monoclinic LiCl$_{5}$ (Cm) was studied in r2SCAN+rVV10, where its hole mass (along b) equals 1.3 m_e, its hole mass (at 2° from the normal to the ab plane) equals 9.5 m_e and its hole mass (at 2° from a) equals 29 m_e.
Within r2SCAN, trigonal HfZr$_{2}$N$_{3}$ (P$\bar{3}$m1) is found to have an elastic constant (C11) of 468 GPa, an elastic constant (C12) of 152 GPa, an elastic constant (C13) of 184 GPa, an elastic constant (C33) of 432 GPa, an elastic constant (C44) of 193 GPa and an elastic constant (C14) of 46.9 GPa.
cubic CaNi$_{4}$Zn (F$\bar{4}$3m) was studied in r2SCAN, where its theoretical band gap equals 0.00 eV.
Within r2SCAN+U+rVV10, tetragonal Cu$_{2}$MnI$_{4}$ (P$\bar{4}$2m) is found to have a field gradient Vzz (Cu) of -0.49 ×10²¹ V/m², a field gradient's asymmetry (Cu) of 0.19, a quadrupole coupling size (Cu) of 2.59 MHz, a highest NQR line (Cu) of 1.30 MHz, a field gradient Vzz (Mn) of 0.031 ×10²¹ V/m² and a field gradient's asymmetry (Mn) of 0.00.
monoclinic AgVO$_{2}$F$_{2}$ (P2$_{1}$/m) was studied in r2SCAN + SOC, where its valence spin splitting equals 0.00 meV, its valence spin splitting coefficient α equals 0.00 eV Å, its conduction spin splitting equals 0.00 meV and its conduction spin splitting coefficient α equals 0.00 eV Å.
Within r2SCAN, CeIrH3 (Cmcm) is found to have a resistivity times mean free path along worst axis of 269 ×10⁻¹⁶ Ω m² and a spin polarisation of current of -31 %.
Within r2SCAN, monoclinic Sc$_{3}$AsTe$_{2}$ (C2/m) is found to have an absorption of a small sphere in water (400 to 700 nm) of 12 μm²/μm³ and an absorption of a small sphere in water (700 to 1350 nm) of 13 μm²/μm³.
tetragonal CaAg$_{2}$Si$_{2}$ (P4/nmm) was studied in r2SCAN, where its interband ε2 (0.5 eV) equals 61, its interband ε2 (0.75 eV) equals 29, its interband ε2 (1 eV) equals 23, its interband ε2 (1.25 eV) equals 22, its interband ε2 (1.5 eV) equals 22 and its interband ε2 (2 eV) equals 7.7.
Na3VCl6 (C2) was studied in r2SCAN+U+rVV10, where its Curie Weiss temperature equals -0.56 K.
hexagonal ThAgSn (P6$_{3}$/mmc) was studied in r2SCAN, where its nearest neighbours (Ag–Sn) equals 2.76 Å and its nearest neighbours (Th–Sn) equals 3.37 Å.
Within r2SCAN+rVV10, monoclinic Rb$_{2}$SrThS$_{4}$ (P2/m) is found to have a quadrupole coupling size (Th) of 1633 MHz and a highest NQR line (Th) of 452 MHz.
Within r2SCAN, orthorhombic La$_{3}$Cu$_{3}$Au$_{2}$ (Cmcm) is found to have a nearest neighbours (Cu–Cu) of 2.44 Å, a nearest neighbours (Cu–Au) of 2.63 Å and a nearest neighbours (La–Cu) of 3.08 Å.